First-principles data

Calculations on a regular oxygen atom near the interface of GeO2 on germanium(001) (0.6 Å into the amorphous GeO2 from interface 1, total charge +1, reaction: H in a bond of the channel → H on the interface's O) with r2SCAN (remark: one path at one site in one model; an end point may not be fully relaxed; more than one step, with one saddle converged; the reactants have a lower arrangement; only H's modes are counted; not checked against measurements) yield a zero-point correction to the forward barrier (with hydrogen) of -0.091 eV, a zero-point correction to the forward barrier (with deuterium) of -0.065 eV, a zero-point correction to the reverse barrier (with hydrogen) of -0.191 eV, a zero-point correction to the reverse barrier (with deuterium) of -0.135 eV, a zero-point correction to the reaction energy (with hydrogen) of 0.100 eV and a zero-point correction to the reaction energy (with deuterium) of 0.071 eV.
Calculations on an O vacancy near the amorphous SiO2/β-Ga2O3(-201) interface (5.1 Å into the amorphous SiO2 from interface 1, total charge 0, reaction: Si-Si + a free H atom → Si• + H-Si, or a bridge of H) with r2SCAN (remark: one path at one site in one model; the start is hardly a minimum; only H's modes are counted; not checked against measurements) yield a zero-point correction to the forward barrier (with hydrogen) of -0.013 eV, a zero-point correction to the forward barrier (with deuterium) of -0.009 eV, a zero-point correction to the reverse barrier (with hydrogen) of -0.199 eV, a zero-point correction to the reverse barrier (with deuterium) of -0.141 eV, a zero-point correction to the reaction energy (with hydrogen) of 0.186 eV and a zero-point correction to the reaction energy (with deuterium) of 0.131 eV.
Calculations on a near-interface As dangling bond in Al2O3/In0.5Ga0.5As(110) with two As-Ga back bonds and one As-In back bond (1.1 Å into the In0.5Ga0.5As from interface 2, the lower (110) face of In0.5Ga0.5As against Al2O3, total charge +1, reaction: As-H + H on an anion → bare As + H2) with r2SCAN (remark: one path at one site in one model; may include a change elsewhere in the stack; only H's modes are counted; not checked against measurements) yield a zero-point correction to the forward barrier (with hydrogen) of -0.172 eV, a zero-point correction to the forward barrier (with deuterium) of -0.122 eV, a zero-point correction to the reverse barrier (with hydrogen) of -0.074 eV, a zero-point correction to the reverse barrier (with deuterium) of -0.053 eV, a zero-point correction to the reaction energy (with hydrogen) of -0.098 eV and a zero-point correction to the reaction energy (with deuterium) of -0.069 eV.